crystal  space group  case  method  V/N [Å³/atom]
Cs3RbAu2P2  Pm  -1.5% biaxial strain in the (001) plane  optB88-vdW  33.0